Computed values

B3LYP-D4/C-PCM gives the first intermediate in the aqueous oxidation of the Ga-Sb bond of Ga(OH)2(H2O)-SbH2 (a cluster model of GaSb) by Br2 (3 further explicit waters, etchant at 1 mol/L, multistep oxidation; at this point: with the bond whole and no new group other than water on the metal after the oxidant has split) a Ga-Sb distance (bond to the leaving group) of 2.766 Å.